Simulation summary

Mg substituting for Al at the Σ5 (310)[001] symmetric tilt grain boundary in L12 Al$_{3}$Sc (1.89 solute atoms per nm²) was studied in r2SCAN + Landauer transport (remark: this method missed its lab check on pure metals' clean boundaries; may not be converged), where its excess specific resistance relative to the clean boundary equals 0 fΩ m², its ASR (area-specific resistance) equals 1.79 fΩ m², its mean electron reflectivity equals 50.9 % and its Landauer conductance per unit area equals 0.2840 ×10¹⁵ S/m².
Within PBEsol + spin-orbit coupling + Landauer transport, Ag at the Σ3 (111)[1-10] symmetric tilt grain boundary in bcc W (substituting for W, 1.44 solute atoms per nm²) (remark: the same calculation in r2SCAN missed its lab check on pure metals' clean boundaries; the functionals differ widely on the added resistance; may not be converged) is found to have an excess specific resistance relative to the clean boundary of -0.010 fΩ m², an ASR (area-specific resistance) of 1.43 fΩ m², a mean electron reflectivity of 53.0 % and a Landauer conductance per unit area of 0.3714 ×10¹⁵ S/m².
Ni at the (11-21)[1-100] symmetric tilt grain boundary in hcp Ru (substituting for Ru, 4.77 solute atoms per nm²) was studied in PBEsol + Landauer transport (remark: the same calculation in r2SCAN missed its lab check on pure metals' clean boundaries; may not be converged), where its excess specific resistance relative to the clean boundary equals 0.046 fΩ m², its ASR (area-specific resistance) equals 0.443 fΩ m², its mean electron reflectivity equals 41.0 % and its Landauer conductance per unit area equals 0.9236 ×10¹⁵ S/m².
H at the Σ3(112)[1$\bar{1}$0] symmetric tilt GB in fcc Ir (interstitial, 5.52 solute atoms per nm²) was studied in LAK + Landauer transport (remark: the same calculation in r2SCAN missed its lab check on pure metals' clean boundaries; may not be converged), where its excess specific resistance relative to the clean boundary equals -0.054 fΩ m², its ASR (area-specific resistance) equals 0.549 fΩ m², its mean electron reflectivity equals 51.9 % and its Landauer conductance per unit area equals 0.9454 ×10¹⁵ S/m².